First-principles data

Lu5MoBi3 in P63/mcm by r²SCAN -> crystallographic density D_x 11.63 g cm⁻³, decomposition energy ΔE_d (compound minus competing phases) 303 meV atom⁻¹, cohesion energy 4.12 eV per atom, DOS(E_F) 0.88 per eV per atom